Calculated properties

PW91 run on WTiCAl (R3m, #160) (remark: without LO-TO splitting) finished: maximum zone-center phonon frequency (no LO-TO splitting) = 690 cm^-1